## Zn interstitial in a-In2O3, charge +2, Fermi level at mid-gap, mean over cells' lowest sites
DD-PBE0 on r2SCAN geometries results
remark: not checked against measurements; a learned potential made the glass
solution energy (against a free Zn atom): -4.46 eV